First-principles data

Formula; Case; Theory; Remark; Site fraction with stable q = +2 [%]
oxygen vacancy in amorphous Ga–Zn–O (Ga:Zn = 1:2); 28 potential electron traps sampled, Fermi level at the conduction band bottom; HSE06 (relaxed in HSE06); "a learned potential made the glass; not checked against measurements"; 21